Computed values

crystal & space group & system & theory & remark & result \\
\hline
LuScO$_3$(11-20) surface & P6$_3$/mmc & slab thickness = 3.5 Å & DFT-HSE06 & - & calculated band gap 4.70 eV \\
Mn$_3$FePdNi$_5$ & Pmm2 & - & DFT-r2SCAN & doubtful: it relaxed to a cell whose proportions differ from the given one's by over 8% & formation energy -0.16 eV/atom \\
Cd2SeTe & I-42d & (110) surface, 6.7 Å film & PET-MAD-S 1.6 (machine-learned potential) & - & surface energy 0.35 J/m2 \\
K$_2$SCl$_6$ & Fm-3m & - & DFT-r2SCAN & - & lattice constant a 9.724 Å \\
CsRbTe$_3$ & Cc & - & HISS & - & calculated widest gap near the Fermi level 1.329 eV; calculated gap between filled and empty levels 1.329 eV \\
Ba$_2$Pd$_3$AuIn$_4$ & C222 & Sr substitutional on Ba ($\mathrm{Sr_{Ba}}$), 1 in every 6 substituted & MACE-MPA-0 (machine-learned potential) & - & substitution energy -0.01 eV \\
ScPdGa & P-62m & - & PET-OMat-S (machine-learned potential) & - & elastic constant C44 54.87 GPa; Poisson's ratio (Hill average) 0.318; longitudinal speed of sound in a polycrystal 4.814 km/s; transverse speed of sound in a polycrystal 2.488 km/s; elastic Debye temperature 318.9 K \\
FePt2Mn & Cmmm & - & DFT-HSE06 & - & calculated band gap 0.00 eV \\
Ti$_4$SiBi$_2$(101) surface & I4/mcm & slab thickness = 4.4 Å & optB88-vdW & - & density of states within about 0.2 eV of the Fermi level 1.410 states/eV per atom \\
Cs2OsO2F4 & I4/mmm & S substituting for O, 1 in 8 & DD-PBE0 & - & calculated widest gap near the Fermi level 4.939 eV; calculated gap between filled and empty levels 4.939 eV \\
AgIn & - & (100) thin film, with a thickness of about 13 Å, orientation given in the ordered crystal's own axes & DFT-r2SCAN & - & work function 4.05 eV \\
La3FeC3 & Cmcm & (110) surface, 13.4 Å film & BLYP & - & work function 1.61 eV \\
Ti$_2$ZrMoS$_8$ & C2/m & - & r2SCAN+rVV10 & - & density 3.739 g/cm³; mean distance to the nearest neighbour 2.440 Å; lattice constant a 11.57 Å; lattice constant b 6.920 Å; lattice constant c 5.986 Å; β of the conventional cell 90.27 ° \\
Mo$_4$Cr$_3$ & Cmmm & Pb substitutional on Mo ($\mathrm{Pb_{Mo}}$) (14-fold site), 1 in every 16 substituted & DFT (LDA) & doubtful: it includes the strain energy of another functional's geometry & substitution energy 2.14 eV \\
Ni$_5$Cu(11-20) surface & P-6m2 & slab thickness = 7.4 Å & DFT-HSE06 & doubtful: the cells may be in different spin or electronic states, so their differences needn't come from the stated change & work function 4.11 eV \\
cubic KTaO$_3$ & - & Nb substitutional on K ($\mathrm{Nb_{K}}$), 1 in every 8 substituted & DFT-r2SCAN & doubtful: the moment doesn't fit the electron count, so bands are partly filled on this k-mesh & net spin moment of the cell 0.977 μB; largest spin moment on one atom 0.866 μB \\
CaHf$_4$S$_8$ & R-3m & Ti substitutional on Hf ($\mathrm{Ti_{Hf}}$) (site 1 of 2), 1 in every 8 substituted & DFT-PBEsol & - & substitution energy 0.45 eV \\
palmierite-type Ba$_3$Nb$_2$O$_8$ & - & Ca substitutional on Ba ($\mathrm{Ca_{Ba}}$) (6-fold site), 1 in every 12 substituted & DFT-HSE06 & - & calculated widest gap near the Fermi level 5.968 eV; calculated gap between filled and empty levels 5.968 eV \\
TiVMo6 & P4/mmm & - & MS1 & - & density of states within about 0.4 eV of the Fermi level 0.624 states/eV per atom \\
Li$_4$SnO$_4$ & Cmcm & - & r2SCAN+D3(BJ) & - & hole mass (harmonic mean over directions) 1.644 m_e \\
Rh$_3$BSn & I4/mcm & - & DFT-HSE06 & doubtful: it includes the strain energy of another functional's geometry & formation energy -0.62 eV/atom \\
Zr$_4$RuN$_2$ & Cmcm & Sc substitutional on Zr ($\mathrm{Sc_{Zr}}$) (next to 2 N and 2 Ru), 1 in every 16 substituted & BEEF-vdW & doubtful: it includes the strain energy of another functional's geometry & substitution energy 0.19 eV \\
MnNi$_{14}$As & P4/mmm & neutral Ni monovacancy ($\mathrm{V_{Ni}}$) (site 5 of 5), 32-atom supercell, elemental reference states & r2SCAN+rVV10 & doubtful: it includes the strain energy of another functional's geometry & formation energy 1.40 eV \\
Mo3 Rb1 S3 & P6$_3$/m, no. 176 & - & HSE12s & - & calculated gap between filled and empty levels 0.000 eV \\